Simulation summary

With transition-state theory on HSE06-D3(BJ)//r2SCAN+rVV10, we obtain for the reaction O-H* + Ta(NtBu)(NMe2)3 → O-Ta(NHtBu)(NMe2)3* (Ta(NtBu)(NMe2)3 = (tert-butylimido)tris(dimethylamido)tantalum) on amorphous SiO<sub>2</sub> surface with an OH density of 4.1 nm⁻² (1.45 nm² periodic slab, gas held at 10 Pa) (remark: r2SCAN+rVV10 missed its lab check on sticking probabilities; no saddle was found; one patch of a glass that a learned potential made; the product can fall back, so it assumes a further step that takes 1 s; the reference surface relaxed to a lower form; the slab has a lower form) a base-10 logarithm of the per-site net rate in s⁻¹ at 150 °C, assuming no competing reactions of 4.1, a base-10 logarithm of the per-site net rate in s⁻¹ at 250 °C, assuming no competing reactions of 4.1, a base-10 logarithm of the per-site net rate in s⁻¹ at 350 °C, assuming no competing reactions of 1.8 and a base-10 logarithm of the per-site net rate in s⁻¹ at 450 °C, assuming no competing reactions of -0.8.
With transition-state theory on HSE06-D3(BJ)//r2SCAN+rVV10, we obtain for the reaction Mo(CO)6 → Mo(CO)5* + CO at a full inhibitor layer of trichloro(propyl)silane (bound by Si(nPr)Cl3 + H* → SiC3H7Cl2* + HCl; 2.6 per nm²), less one molecule per cell, on a-Si<sub>3</sub>N<sub>4</sub> surface bearing 4.3 NH<sub>2</sub> groups and 4.3 NH groups per nm² (1.16 nm² periodic slab, gas held at 10 Pa) (remark: not checked against measurements; its edge-sharing tetrahedra may be unusually reactive; one patch of a glass that a learned potential made; the slab has a lower form; with estimated vibrations) a base-10 logarithm of the per-site net rate in s⁻¹ at 150 °C, assuming no competing reactions of -17.0, a base-10 logarithm of the per-site net rate in s⁻¹ at 250 °C, assuming no competing reactions of -13.8 and a base-10 logarithm of the per-site net rate in s⁻¹ at 350 °C, assuming no competing reactions of -11.6.
Calculations on the reaction O-H* + HfCpCl3 → O-Hf(C5H5)Cl2* + HCl (HfCpCl3 = trichloro(cyclopentadienyl)hafnium) on amorphous Al<sub>2</sub>O<sub>3</sub> surface with an OH density of 7.2 nm⁻² (1.11 nm² periodic slab, gas held at 10 Pa) with transition-state theory on HSE06-D3(BJ)//r2SCAN+rVV10 (remark: r2SCAN+rVV10 missed its lab check on sticking probabilities; a higher saddle may lie on the way; a lower path may exist; includes a surface proton's move; one patch of a glass that a learned potential made; other bonds change too; the slab has a lower form; with estimated vibrations) yield a base-10 logarithm of the per-site net rate in s⁻¹ at 150 °C, assuming no competing reactions of 2.7, a base-10 logarithm of the per-site net rate in s⁻¹ at 250 °C, assuming no competing reactions of 4.0, a base-10 logarithm of the per-site net rate in s⁻¹ at 350 °C, assuming no competing reactions of 4.0 and a base-10 logarithm of the per-site net rate in s⁻¹ at 450 °C, assuming no competing reactions of 4.0.
With transition-state theory on optB88-vdW//r2SCAN+rVV10, we obtain for the reaction HfCp2Me2 → Hf(C5H5)2Me* + Me* (HfCp2Me2 = bis(cyclopentadienyl)dimethylhafnium) at a full inhibitor layer of trimethoxy(propyl)silane (bound by Si(nPr)(OMe)3 → SiC5H13O2* + CH2O* + ½ H2; 2.0 per nm²), less one molecule per cell, on bare (110) face of tungsten (1.48 nm² periodic slab, gas held at 10 Pa) (remark: not checked against measurements; from a constrained structure, not a true saddle; the product can fall back, so it assumes a further step that takes 1 s; the reference layer relaxed to a lower form; the true top may be higher; with estimated vibrations) a base-10 logarithm of the per-site net rate in s⁻¹ at 150 °C, assuming no competing reactions of -10.7, a base-10 logarithm of the per-site net rate in s⁻¹ at 250 °C, assuming no competing reactions of -8.8 and a base-10 logarithm of the per-site net rate in s⁻¹ at 350 °C, assuming no competing reactions of -9.7.